crystal, system, functional, remark, result
clean silicon (001) surface with a 2×1 reconstruction, "reaction SiH2Cl2(g) → SiHCl2* + H* (dissociative adsorption) at facing atoms of two dimer rows (bare Si and bare Si), 2.36 nm² cell", r2SCAN+rVV10, "a state with two lone dangling bonds may have a lower, spin-polarized form", zero-point energy correction to the reaction energy from the separated reactants to the product 0.02 eV
"H/Si(001)-(2×1), H-covered everywhere but the reaction site", "reaction BH2* + H* → BH* + H2(g) (elimination from an adsorbed fragment; the group's H leaves with the other site's H) at the two atoms of one dimer (Ge-BH2 and Ge-H), 2.36 nm² cell", r2SCAN+rVV10, other bonds change too; the initial surface has a lower form; the surface rearranged as it relaxed, ΔZPE of reaction (to separated products) -0.17 eV